{"compound": "In3NP2", "space_group": "P3m1", "method": "DFT (LDA)", "mean atomic volume [Å^3/atom]": 21.5}
{"compound": "Co4HfAl3", "space_group": "Im-3m", "method": "PET-OMat-S (machine-learned potential)", "lowest optical phonon frequency at Γ (imaginary shown as negative) [cm^-1]": 137.3}